adsorbate-free Cu(111), surface Cu atom (bonded to 9 Cu, and to Si of the adsorbate; level with the adsorbate-free surface's top heavy atom; Cu-Cu 2.47 to 2.55 Å, Cu-adsorbate Si 2.74 Å) beside the adsorbed product of the step SiMe3* → SiMe2* + Me* (earlier: SiMe3(NMe2) dissociates at its bond to NMe2), 1.14 nm⁻² coverage | r²SCAN ΔSCF on r²SCAN+rVV10 geometries (remark: its lab check passed, but had no case like this; the product may have lower forms) | binding energy of the Cu 2p3/2 photoemission line (zero at the Fermi level, calibrated using one measured line) 932.63 eV | ΔE_B(Cu 2p3/2) relative to the substrate line -0.17 eV | initial-state contribution to the substrate-referenced copper 2p3/2 binding-energy shift -0.33 eV | relaxation contribution to the Cu 2p3/2 chemical shift with respect to the substrate peak 0.16 eV